Crystal	Symmetry	Method	Result
LiMo₂SbO₈	C2/c	r²SCAN	C46 1.9 GPa
Pd5Se	Cmmm	r²SCAN	C11 236 GPa; C12 154 GPa; C13 96.8 GPa; C22 192 GPa; C23 148 GPa; C33 232 GPa
K₂TiS₃	C2/c	r2SCAN+rVV10	C11 40.7 GPa; C12 21.1 GPa; C13 11.1 GPa; C22 59.6 GPa; C23 23.4 GPa; C33 76.4 GPa
CsWCl₆	C2/c	r2SCAN+U+rVV10	C46 1.1 GPa